Formula & Space group & System & Method & Remark & ΔEf [eV atom⁻¹] \\
\hline
Zn₃CdAs₄O₁₄ & P1, no. 1 & - & MACE-MPA-0 (machine-learned potential) & - & -1.43 \\
silver metasilicate & Pmmn, no. 59 & - & DFT-PBEsol & - & -1.34 \\
MoRh & P4/mmm, no. 123 & - & r²SCAN+SOC & - & -0.19 \\
W₄SnS₁₀ & Cm, no. 8 & - & rev-vdW-DF2 & doubtful: it includes the strain energy of another functional's geometry & -0.75 \\
CdZn₄S₂Te₃ & Cm, no. 8 & - & DFT-PBEsol & - & -0.52 \\
W₂Si & Fddd, no. 70 & - & r²SCAN+SOC & doubtful: it includes the strain energy of another functional's geometry & -0.14 \\
Mn₄Co₃Ni & I4/mmm, no. 139 & - & DFT-r2SCAN & - & -0.20 \\
Zr3S & Cmcm & - & DFT-PBEsol & - & -0.93 \\
HfCoPt2 & I4/mmm & - & PET-OMat-S (machine-learned potential) & - & -0.76 \\
ZnW₂Cu₁₂ & C2/m, no. 12 & - & DFT-PBEsol & - & 0.14 \\
TaIr & Pmma & - & LAK & doubtful: it includes the strain energy of another functional's geometry & -0.68 \\
Pb₂Mg₂As₂O₈ClF & C2, no. 5 & - & DFT-HSE06 & - & -1.79 \\
CsCrTe₂ & R3̄m, no. 166 & - & SevenNet-0 (machine-learned potential) & - & -0.62 \\
Y₄C₂Te & R3̄m, no. 166 & - & PET-MAD-S 1.6 (machine-learned potential) & - & -0.81 \\
MnGa₃ & P4₂/mnm, no. 136 & - & DFT-HSE06 & doubtful: it includes the strain energy of another functional's geometry & 0.18 \\
SbVS₄ & C2/m, no. 12 & - & rVV10 & doubtful: the cell's symmetry or starting geometry may have kept it from a lower structure & -0.59 \\
Cd₄Si₃GeP₄As₄ & P1, no. 1 & - & vdW-DF3-opt2 & doubtful: it includes the strain energy of another functional's geometry & -0.13 \\
KTiS₂ & R3m, no. 160 & - & r²SCAN+D3(BJ) & - & -1.65 \\
La₂Ru₅Si₄ & Fmmm, no. 69 & - & PET-OMat-S (machine-learned potential) & - & -0.74 \\
VMoRu & P4/nmm, no. 129 & - & MACE-MPA-0 (machine-learned potential) & - & -0.14 \\
MgIrZn & I4mm & - & DFT-HSE06 & doubtful: it includes the strain energy of another functional's geometry & -0.37 \\
MgZn₂SSe₂ & I4̄m2, no. 119 & - & r²SCAN-L & doubtful: it includes the strain energy of another functional's geometry & -1.02 \\
MgZn4S4Se & Imm2 & - & BEEF-vdW & doubtful: it includes the strain energy of another functional's geometry & -0.96 \\
CaGa₂Sn & Pnma, no. 62 & - & DFT-HSE06 & doubtful: it includes the strain energy of another functional's geometry & -0.35 \\
HfPt₂S₆ & R3̄, no. 148 & sheet, number of layers: 1 & vdW-DF3-opt1 & - & -0.79 \\
CuInSnTeSe₃ & P1, no. 1 & - & DFT-r2SCAN & - & -0.44 \\
CdZn₆O₇ & C2, no. 5 & - & DFT-r2SCAN & - & -1.55 \\
Co6Al5Ga3 & Pm & - & r²SCAN+rVV10 & doubtful: it includes the strain energy of another functional's geometry & -0.33 \\
La₃Pd₂Si₂N₃ & I4/mmm, no. 139 & - & DFT-r2SCAN & - & -1.31 \\
L12-ordered Fe₃Pt & - & - & N12 & doubtful: it includes the strain energy of another functional's geometry & 0.00 \\
Sr2CoPtO6 & I4/m & - & DFT-r2SCAN & doubtful: it relaxed to a cell whose proportions differ from the given one's by over 8% & -1.81 \\
Ta2MoWSe8 & Pm & - & BEEF-vdW & doubtful: it includes the strain energy of another functional's geometry & -0.64 \\